Calculated properties

## supported Pt_4 cluster on θ-TaN(0001) terminated by a complete NH layer at the next N positions, lowest heaped or upright form
PBEsol results
remark: an idealized termination
d_min(Pt-Pt) in the cluster: 2.52 angstrom
distance to the nearest surface N atom: 2.10 angstrom
cluster net charge from Bader analysis: 0.06 e
total Hirshfeld spin moment of the cluster: 0.8 μB
cluster/support interaction energy with the isolated cluster kept at its adsorbed geometry (positive for attraction): 3.22 eV

## Pt6 cluster adsorbed on clean TiC(100), lowest flat-lying form
r²SCAN+rVV10 results
d_min(Pt-Pt) in the cluster: 2.68 angstrom
distance to the nearest surface C atom: 1.95 angstrom
cluster net charge from Bader analysis: -1.83 e
total Hirshfeld spin moment of the cluster: 0.8 μB
cluster/support interaction energy with the isolated cluster kept at its adsorbed geometry (positive for attraction): 16.78 eV